With r2SCAN on r2SCAN+rVV10 geometries, we obtain for a surface O atom (bonded to Mo of the adsorbate; accepting an H bond from O; 1.4 Å above the adsorbate-free surface's top heavy atom) beside the adsorbed product of the step O-H* + MoF6 → O-MoF5* + HF on hydroxylated m-HfO2(-111) with terminal and bridging OH coverages of 2.3 and 2.3 nm⁻² (coverage 0.76 per nm²) (remark: the product may have lower forms) an initial-state Bader charge of O (no core hole) of -0.73 e.
Calculations on the point defect Sc_In in bixbyite indium sesquioxide (charge 0, on the In site with 6 O at 2.13 to 2.23 Å) with r²SCAN yield a q_Bader(O) averaged over 2 atoms 4.3 Å from the defect center of -1.28 e.
Calculations on a surface O atom (bonded to 3 Zr, and to Zr of the adsorbate; 0.5 Å below the adsorbate-free surface's top heavy atom; one of 2 alike) beside reacted Zr(NMe2)4 (split into C6H18N3Zr (on O and Zr) and C2H6N (on Zr)) on clean m-ZrO2(-111) (coverage 0.75 per nm²) with r2SCAN on r2SCAN+rVV10 geometries (remark: other products may be lower) yield an initial-state Bader charge of O (no core hole) of -1.36 e and a Bader charge of O with the core hole (hole charge included) of -0.84 e.
With r2SCAN on r2SCAN+rVV10 geometries, we obtain for a surface O atom (bonded to Si, and to Hf of the adsorbate; 0.2 Å below the adsorbate-free surface's top heavy atom) beside the adsorbed product of the step O-H* + HfCp(NMe2)3 → O-Hf(C5H5)(NMe2)2* + HNMe2 on (101)-oriented α-cristobalite SiO2 with a single-silanol surface concentration of 4.9 × 10¹⁴ cm⁻² (coverage 0.61 per nm²) (remark: the product may have lower forms) an initial-state Bader charge of O (no core hole) of -1.48 e and a Bader charge of O with the core hole (hole charge included) of -0.84 e.
Calculations on a surface O atom (bonded to In, and to C and Al of the adsorbate; 0.7 Å above the adsorbate-free surface's top heavy atom) beside reacted AlMe2Cl (split into CH3AlCl (on O) and CH3 (on O)) on bare a-InGaZnO4 (coverage 0.86 per nm²) with r2SCAN on r2SCAN+rVV10 geometries (remark: one small patch, and a learned potential made the glass; other products may be lower) yield an initial-state Bader charge of O (no core hole) of -1.34 e and a Bader charge of O with the core hole (hole charge included) of -0.78 e.
With r2SCAN on r2SCAN+rVV10 geometries, we obtain for a surface O atom (bonded to H and Al, and to Mo of the adsorbate; donating 2 H bonds to O; 0.7 Å above the adsorbate-free surface's top heavy atom) beside intact adsorbed MoOCl4 on hydroxylated α-Al2O3(0001), with 15.3 bridging OH per nm² (coverage 0.73 per nm²) (remark: a bond of the surface opens) an initial-state Bader charge of O (no core hole) of -1.27 e.
Calculations on a surface O atom (bonded to H and 2 Zn; accepting an H bond from O; 0.2 Å above the adsorbate-free surface's top heavy atom) beside the adsorbed product of the step O-H* + InMe3 → O-InMe2* + CH4 on hydroxylated (0001) slab of wurtzite ZnO (bridging OH: 5.6 nm⁻²) (coverage 0.92 per nm²) with r2SCAN on r2SCAN+rVV10 geometries (remark: the slab has an unscreened polarization field; the product may have lower forms) yield an initial-state Bader charge of O (no core hole) of -1.30 e and a Bader charge of O with the core hole (hole charge included) of -0.81 e.
With r2SCAN on r2SCAN+rVV10 geometries, we obtain for a surface O atom (bonded to W; level with the surface's top heavy atom; one of 4 alike) of bare monoclinic WO3(001) an initial-state Bader charge of O (no core hole) of -0.78 e and a Bader charge of O with the core hole (hole charge included) of -0.50 e.